DFT results

HSE06 predicts that I4̄2d ZnSiAs₂(101) deposited on I4̄2d CuAlSe₂(101), lattice match 2 (remark: this method missed its lab check) has a valence-band offset (ZnSiAs₂ minus CuAlSe₂) of 0.97 eV and a conduction-band offset (ZnSiAs₂ minus CuAlSe₂) of 0.35 eV.